Calculated properties

LAK ΔSCF on r2SCAN geometries predicts that an In atom (with a share of the trapped electrons; neighbours O at 2.09, 2.11, 2.22 and 2.33 Å; nearest metal In at 2.86 Å; 2.14 Å from the defect) at an O vacancy (charge 0; the missing O was bonded to 3 In; nearest metals In at 1.9 Å, In at 2.1 Å, In at 2.4 Å, Ga at 3.3 Å and Ga at 3.6 Å) in low-density amorphous structure of InGaZnO4 at 4.75 grams per cubic centimetre (remark: not checked against measurements; a learned potential made the glass) has an In 3d chemical shift in binding energy, referenced to the average of all In sites in the defect-free film of -0.11 eV.